At the r²SCAN level, an extra Rh atom in amorphous Na2Si2O5 (charge +3, mean over cells' lowest sites) (remark: a learned potential made the glass) shows a Bader charge of Rh of 1.38 e and a net spin moment of 2 μB.